GGA-PBEsol gives the (110) surface plane of MoTiSi4 (F222) (thickness t = 4.0 Å) a DOS near EF (about ±0.2 eV) of 0.610 states/eV per atom.
RPBE gives the (11-20) surface plane of NiTiSi4 (R-3m) (thickness t = 3.7 Å) a DOS near EF (about ±0.2 eV) of 0.504 states/eV per atom.
LDA gives the (001) surface plane of CrMoSi2 (P2_1) (thickness t = 14.1 Å) a DOS near EF (about ±0.2 eV) of 0.847 states/eV per atom.
r²SCAN predicts that the (010) surface plane of Al3CuPtTi (Amm2) (thickness t = 5.5 Å) has a DOS near EF (about ±0.2 eV) of 0.533 states/eV per atom.